monoclinic Ag2MnCr2S6 (110) surface (C2/m), film thickness 10.1 Å by WC -> VBM depth below vacuum 5.03 eV